Simulation summary

At the HSE level, orthorhombic CHfTa₂ in Cmmm shows a calculated bandgap energy of 0.00 eV.

According to r²SCAN, hexagonal Ge₃Sc₅ in P6₃/mcm ((0001) biaxial strain, ε = +3%) (remark: doubtful) has a strain energy Es of 25.77 meV atom⁻¹.

According to RPA@r2SCAN, NiCu2 in Cmcm has a formation energy per atom of -0.01 eV per atom.

At the PET-OMat-S (machine-learned potential) level, MnCo5Ga6 in Immm shows a VRH shear modulus G of 40.33 GPa, an E_Hill of 109.8 GPa, a Poisson's ratio (Hill) of 0.361, an aggregate compressional wave velocity VP of 4.626 km s⁻¹, an aggregate shear-wave velocity VS of 2.157 km s⁻¹ and a Debye temperature from elastic constants of 313.6 K.